Task: estimate the HSE06 on r²SCAN geometries result for an In atom (bonded to 6 O; to 5 O without the defect; 3.28 Å from the defect) at interstitial H (charge -1; as a hydroxyl; nearest metals Zn at 2.6 Å, Zn at 2.7 Å, Zn at 2.8 Å, In at 2.9 Å and In at 3.3 Å) in amorphous InGaZnO4 (cooled at 270 K/ps) (remark: such values missed their lab check, which had only other elements; a learned potential made the glass; metals trap two of the electrons, and in HSE06 such forms are almost never as stable as charge +1; includes a lasting rearrangement of the glass).
Answer: indium-115 quadrupolar coupling C_Q 175 MHz